Calculated properties

With PBEsol on HSE06 geometries, we obtain for the Cl-Cl pair (Cl(O)–Cl(O)) in alpha-Al2O3 (space group R-3c, #167) (charge +1, spin 1/2, about C1 symmetry, nucleus: Cl with 3 Al at 2.13 to 2.31 Å, part of the defect, 2.79 Å from the atom with the most spin) (remark: this charge is never the stable one; the isotropic part lacks core polarization; in a test radical the isotropic part was over 25% off the all-electron value) a Fermi contact term for ³⁵Cl of 4.97 MHz and an axial part b of the chlorine-35 hyperfine interaction (where A∥ = a + 2b) of 0.16 MHz.
Calculations on Cl on O's site next to Hf on Zr's site in monoclinic ZrO2 (space group P21/c) (charge 0, spin 1/2, on the O site with 3 Zr at a mean 2.09 Å, about C1 symmetry, nucleus: Cl with 1 Hf at 2.42 Å, 2 Zr at 2.44 to 2.59 Å and 3 O at 2.65 to 2.70 Å, part of the defect, 2.44 Å from the atom with the most spin) with PBEsol on HSE06 geometries (remark: the isotropic part lacks core polarization; in a test radical the isotropic part was over 25% off the all-electron value) yield a Fermi contact term for ³⁵Cl of -2.10 MHz and an axial part b of the chlorine-35 hyperfine interaction (where A∥ = a + 2b) of 0.44 MHz.